| compound | space group | theory | remark | formation energy [eV/atom] |
|---|---|---|---|---|
| monoclinic ReMoW<sub>2</sub>S<sub>8</sub> | Pm, no. 6 | rev-vdW-DF2 | - | -0.82 |
| monoclinic Ti<sub>3</sub>ZrO<sub>8</sub> | Cm, no. 8 | PBEsol | doubtful: it includes the strain energy of another functional's geometry | -3.18 |